crystal	symmetry	method	result
Zr3Ga	P63/mmc	r2SCAN	spin polarization P of the electric current (P < 0 for minority spin) 0.0 %; minimum directional plasma frequency 2.15 eV; maximum directional plasma frequency ωp,max 3.37 eV; bulk resistivity times mean free path, ρ0λ 24.1 10⁻¹⁶ Ω m²; ρ0λ along the optimal transport axis 18.1 10⁻¹⁶ Ω m²; resistivity × electron MFP, worst axis 29.0 10⁻¹⁶ Ω m²
tetragonal BaIr2As2	No. 139	r2SCAN+rVV10	spin polarization P of the electric current (P < 0 for minority spin) 0.0 %; root-mean-square Fermi speed ⟨v_F²⟩^(1/2) 5.18 10⁵ m/s; minimum directional plasma frequency 4.13 eV; bulk resistivity times mean free path, ρ0λ 15.5 10⁻¹⁶ Ω m²; ρ0λ along the optimal transport axis 14.6 10⁻¹⁶ Ω m²; resistivity × electron MFP, worst axis 15.9 10⁻¹⁶ Ω m²
orthorhombic NiRhBi6	No. 26	r2SCAN+rVV10	spin polarization P of the electric current (P < 0 for minority spin) 0.0 %; root-mean-square Fermi speed ⟨v_F²⟩^(1/2) 5.55 10⁵ m/s; minimum directional plasma frequency 2.62 eV; bulk resistivity times mean free path, ρ0λ 25.3 10⁻¹⁶ Ω m²; ρ0λ along the optimal transport axis 16.4 10⁻¹⁶ Ω m²; resistivity × electron MFP, worst axis 38.7 10⁻¹⁶ Ω m²
Hf2BCl2	R-3m	r2SCAN+rVV10	spin polarization P of the electric current (P < 0 for minority spin) 0.0 %; root-mean-square Fermi speed ⟨v_F²⟩^(1/2) 3.89 10⁵ m/s; minimum directional plasma frequency 0.34 eV; bulk resistivity times mean free path, ρ0λ 25.9 10⁻¹⁶ Ω m²; ρ0λ along the optimal transport axis 17.3 10⁻¹⁶ Ω m²; maximum directional plasma frequency ωp,max 3.45 eV
hexagonal Cs2NiP	No. 187	r2SCAN+rVV10	spin polarization P of the electric current (P < 0 for minority spin) 0.0 %; root-mean-square Fermi speed ⟨v_F²⟩^(1/2) 5.22 10⁵ m/s; minimum directional plasma frequency 0.60 eV; bulk resistivity times mean free path, ρ0λ 30.3 10⁻¹⁶ Ω m²; ρ0λ along the optimal transport axis 10.4 10⁻¹⁶ Ω m²; resistivity × electron MFP, worst axis 712.3 10⁻¹⁶ Ω m²
tetragonal Pa3Ir	No. 121	r2SCAN	spin polarization P of the electric current (P < 0 for minority spin) 0.0 %; minimum directional plasma frequency 1.67 eV; maximum directional plasma frequency ωp,max 2.64 eV; bulk resistivity times mean free path, ρ0λ 20.2 10⁻¹⁶ Ω m²; ρ0λ along the optimal transport axis 12.9 10⁻¹⁶ Ω m²; resistivity × electron MFP, worst axis 28.1 10⁻¹⁶ Ω m²
rhombohedral NiBi2Se	No. 166	PBEsol	spin polarization P of the electric current (P < 0 for minority spin) 0.0 %; intermediate plasma frequency ωp normalized to the smallest ωp 2.0
tetragonal Lu4ReTe2	No. 140	r2SCAN+rVV10	spin polarization P of the electric current (P < 0 for minority spin) 0.0 %; root-mean-square Fermi speed ⟨v_F²⟩^(1/2) 3.74 10⁵ m/s; minimum directional plasma frequency 0.88 eV; bulk resistivity times mean free path, ρ0λ 33.8 10⁻¹⁶ Ω m²; ρ0λ along the optimal transport axis 12.7 10⁻¹⁶ Ω m²; resistivity × electron MFP, worst axis 203.1 10⁻¹⁶ Ω m²
Ti2NbSi	I-4	PBEsol	spin polarization P of the electric current (P < 0 for minority spin) 0.0 %
monoclinic LaY2IrI3	No. 11	r2SCAN+rVV10	spin polarization P of the electric current (P < 0 for minority spin) 0.0 %; root-mean-square Fermi speed ⟨v_F²⟩^(1/2) 1.94 10⁵ m/s; minimum directional plasma frequency 0.48 eV; bulk resistivity times mean free path, ρ0λ 65.0 10⁻¹⁶ Ω m²; ρ0λ along the optimal transport axis 28.0 10⁻¹⁶ Ω m²; resistivity × electron MFP, worst axis 284.7 10⁻¹⁶ Ω m²
orthorhombic La3NiN	No. 62	r2SCAN	spin polarization P of the electric current (P < 0 for minority spin) 0.0 %; minimum directional plasma frequency 1.74 eV; maximum directional plasma frequency ωp,max 2.30 eV; bulk resistivity times mean free path, ρ0λ 27.7 10⁻¹⁶ Ω m²; ρ0λ along the optimal transport axis 23.3 10⁻¹⁶ Ω m²; resistivity × electron MFP, worst axis 38.4 10⁻¹⁶ Ω m²
hexagonal BaPtP	No. 187	r2SCAN	spin polarization P of the electric current (P < 0 for minority spin) 0.0 %; minimum directional plasma frequency 1.13 eV; maximum directional plasma frequency ωp,max 5.65 eV; bulk resistivity times mean free path, ρ0λ 17.2 10⁻¹⁶ Ω m²; ρ0λ along the optimal transport axis 12.1 10⁻¹⁶ Ω m²; resistivity × electron MFP, worst axis 124.0 10⁻¹⁶ Ω m²